Calculations on a mercury atom occupying an indium lattice site in InGa3Al2As6 in P1, #1 (1/4 substitution) with optB86b-vdW (remark: doubtful: it includes the strain energy of another functional's geometry) yield an energy of substitution of 1.21 eV.

With PET-MAD-S 1.6 (machine-learned potential), we obtain for a vanadium atom occupying a niobium lattice site in niobium diboride in P-3m1, #164 (1/18 substitution) an energy of substitution of 0.20 eV.

With r2SCAN+SOC, we obtain for a tantalum atom occupying a zirconium lattice site in Zr2TiSn in P4/mmm, #123 (1/16 substitution) (remark: doubtful: it includes the strain energy of another functional's geometry) an energy of substitution of 0.62 eV.

Calculations on Ge substituting for Si in CaRuPtSi2 in I-4m2 (1 in 10) with rMS-RPBEl (remark: doubtful: it includes the strain energy of another functional's geometry) yield an energy of substitution of 0.35 eV.

With PET-OMAD-S (machine-learned potential), we obtain for a cadmium atom occupying a magnesium lattice site in MgY3O in R-3m, #166 (1/7 substitution) an energy of substitution of -0.57 eV.

With PBEsol, we obtain for a selenium atom occupying a sulfur lattice site (site 3 of 4) in Ca2GeS4 in P2_1, #4 (1/16 substitution) an energy of substitution of 0.32 eV.

With r²SCAN, we obtain for a selenium atom occupying a fluorine lattice site (site 1 of 3) in Cs3YF6 in P-1, #2 (1/18 substitution) (remark: doubtful: it includes the strain energy of another functional's geometry) an energy of substitution of 5.21 eV.

Calculations on a magnesium atom occupying a silver lattice site in La4Pt3Ag in Pmm2, #25 (1/4 substitution) with PET-MAD-S 1.6 (machine-learned potential) yield an energy of substitution of 0.60 eV.

Calculations on a lithium atom occupying a gallium lattice site in Cu7GaSi2 in I4/mmm, #139 (1/5 substitution) with HSE06 yield an energy of substitution of 0.10 eV.

With PET-OMat-S (machine-learned potential), we obtain for a thallium atom occupying a cadmium lattice site in BeCd3Se4 in P-43m, #215 (1/12 substitution) an energy of substitution of 1.25 eV.

With PBEsol, we obtain for a tin atom occupying an aluminum lattice site in TiCu2Al in Fm-3m, #225 (1/8 substitution) an energy of substitution of 0.75 eV.

With PET-OMat-S (machine-learned potential), we obtain for a gallium atom occupying a tin lattice site (site 2 of 2) in SnSi2Ge3 in Pmm2, #25 (1/8 substitution) an energy of substitution of -0.23 eV.